DFT results

Formula & System & Functional & Remark & IAO partial charge on N in the ground state [e] \\
\hline
Si3N4 on the polar faces of Al0.25Ga0.75N & N atom (bonded to 1 H at 1.03 Å and 2 Si at 1.72 to 1.75 Å; 2.5 Å from the defect's centre; 2.6 Å into the amorphous Si3N4 from the interface at the metal face (0001) of Al0.25Ga0.75N) at an N dangling bond (backed by two Si and one Ga) (charge 0; spin moment 1 μB; 1.1 Å into the amorphous Si3N4 from the interface at the metal face (0001) of Al0.25Ga0.75N) in a stack & DFT-HSE06 & one small model of the interface & -0.94 \\